Simulation summary

Q: What does DFT (r2SCAN) give for Na3La2B3O9 in No. 38 (remark: signs depend on the cell's orientation)?
A: The second-harmonic coefficient (d33) is 1.79 pm/V, the second-harmonic coefficient (d31) is -1.73 pm/V and the second-harmonic coefficient (d32) is -0.54 pm/V.

Task: estimate the DFT (r2SCAN) result for Ca4YO10B3 in No. 8 (remark: signs depend on the cell's orientation).
Answer: second-harmonic coefficient (d12) 1.78 pm/V, second-harmonic coefficient (d32) 1.15 pm/V, second-harmonic coefficient (d13) -0.91 pm/V, second-harmonic coefficient (d33) -0.68 pm/V, second-harmonic coefficient (d11) -0.60 pm/V and second-harmonic coefficient (d31) -0.56 pm/V

Task: estimate the DFT (r2SCAN) result for SrS3O9 in No. 4 (remark: signs depend on the cell's orientation).
Answer: second-harmonic coefficient (d23) 2.06 pm/V, second-harmonic coefficient (d22) -1.36 pm/V, second-harmonic coefficient (d14) 0.42 pm/V and second-harmonic coefficient (d16) -0.10 pm/V

Task: estimate the DFT (r2SCAN) result for Ga2Mg2BaN4 in No. 8 (remark: signs depend on the cell's orientation).
Answer: second-harmonic coefficient (d12) -8.39 pm/V, second-harmonic coefficient (d13) 7.60 pm/V, second-harmonic coefficient (d11) 6.09 pm/V, second-harmonic coefficient (d33) -5.94 pm/V, second-harmonic coefficient (d31) -2.27 pm/V and second-harmonic coefficient (d32) 1.75 pm/V

Task: estimate the DFT (r2SCAN) result for gamma-LiIO3 (remark: signs depend on the cell's orientation).
Answer: second-harmonic coefficient (d31) -5.46 pm/V, second-harmonic coefficient (d32) -4.50 pm/V and second-harmonic coefficient (d33) -4.00 pm/V

Task: estimate the DFT (r2SCAN) result for half-Heusler IrNbGe (remark: signs depend on the cell's orientation).
Answer: second-harmonic coefficient (d14) 83.3 pm/V

Task: estimate the DFT (r2SCAN) result for Na2HPO3·5H2O in No. 31 (remark: signs depend on the cell's orientation).
Answer: second-harmonic coefficient (d31) 0.21 pm/V, second-harmonic coefficient (d32) -0.08 pm/V and second-harmonic coefficient (d33) -0.02 pm/V

Task: estimate the DFT (r2SCAN) result for Ag2CuTaTe4 in P-42m (remark: signs depend on the cell's orientation).
Answer: second-harmonic coefficient (d14) 10.7 pm/V

Q: What does DFT (r2SCAN) give for V5Tl3O14 in No. 157 (remark: signs depend on the cell's orientation)?
A: The second-harmonic coefficient (d31) is -17.6 pm/V, the second-harmonic coefficient (d33) is -3.24 pm/V and the second-harmonic coefficient (d11) is 2.18 pm/V.

Task: estimate the DFT (r2SCAN) result for BaSr2Y6O12 in P-6 (remark: signs depend on the cell's orientation).
Answer: second-harmonic coefficient (d22) -0.18 pm/V and second-harmonic coefficient (d11) 0.17 pm/V

Task: estimate the DFT (r2SCAN) result for CaMg3(CO3)4 in R32 (remark: signs depend on the cell's orientation).
Answer: second-harmonic coefficient (d11) 1.55 pm/V

Q: What does DFT (r2SCAN) give for Zn2HgS3 in No. 43 (remark: signs depend on the cell's orientation)?
A: The second-harmonic coefficient (d31) is -26.3 pm/V, the second-harmonic coefficient (d32) is 25.8 pm/V and the second-harmonic coefficient (d33) is 0.14 pm/V.

Task: estimate the DFT (r2SCAN) result for Ti2La2O7 in No. 36 (remark: signs depend on the cell's orientation).
Answer: second-harmonic coefficient (d33) 9.21 pm/V, second-harmonic coefficient (d31) 7.02 pm/V and second-harmonic coefficient (d32) -1.24 pm/V

Q: What does DFT (r2SCAN) give for δ-GaSe (remark: signs depend on the cell's orientation)?
A: The second-harmonic coefficient (d33) is -0.80 pm/V and the second-harmonic coefficient (d31) is -0.66 pm/V.

Q: What does DFT (r2SCAN) give for Nowotny–Juza ZnLiN (remark: signs depend on the cell's orientation)?
A: The second-harmonic coefficient (d14) is -24.5 pm/V.

Task: estimate the DFT (r2SCAN) result for CuPt-ordered AlGaAs2 (remark: signs depend on the cell's orientation).
Answer: second-harmonic coefficient (d33) 53.9 pm/V, second-harmonic coefficient (d22) -52.2 pm/V and second-harmonic coefficient (d31) -35.0 pm/V

Q: What does DFT (r2SCAN) give for SnBeAsP in No. 24 (remark: signs depend on the cell's orientation)?
A: The second-harmonic coefficient (d14) is -37.1 pm/V.

Task: estimate the DFT (r2SCAN) result for Ti2Zr3Pb5O15 in No. 160 (remark: signs depend on the cell's orientation).
Answer: second-harmonic coefficient (d33) -12.5 pm/V, second-harmonic coefficient (d22) 6.58 pm/V and second-harmonic coefficient (d31) -2.87 pm/V

Task: estimate the DFT (r2SCAN) result for Sr3GeO5 in No. 108 (remark: signs depend on the cell's orientation).
Answer: second-harmonic coefficient (d33) 0.95 pm/V and second-harmonic coefficient (d31) -0.43 pm/V

Q: What does DFT (r2SCAN) give for MgZn4Se5 in P3m1 (remark: signs depend on the cell's orientation)?
A: The second-harmonic coefficient (d33) is -15.8 pm/V, the second-harmonic coefficient (d31) is 7.51 pm/V and the second-harmonic coefficient (d22) is -3.13 pm/V.

Q: What does DFT (r2SCAN) give for Sn3WP6O24 in No. 146 (remark: signs depend on the cell's orientation)?
A: The second-harmonic coefficient (d33) is -2.02 pm/V, the second-harmonic coefficient (d22) is 1.79 pm/V, the second-harmonic coefficient (d11) is -1.43 pm/V and the second-harmonic coefficient (d31) is 1.03 pm/V.

Task: estimate the DFT (r2SCAN) result for InPt2Ti2Sb in No. 122 (remark: signs depend on the cell's orientation).
Answer: second-harmonic coefficient (d14) -43.3 pm/V

Q: What does DFT (r2SCAN) give for SrNaP in No. 189 (remark: signs depend on the cell's orientation)?
A: The second-harmonic coefficient (d11) is 17.3 pm/V.

Task: estimate the DFT (r2SCAN) result for SnTa(PO4)3 in R3c (remark: signs depend on the cell's orientation).
Answer: second-harmonic coefficient (d33) -1.84 pm/V, second-harmonic coefficient (d22) 1.20 pm/V and second-harmonic coefficient (d31) 0.72 pm/V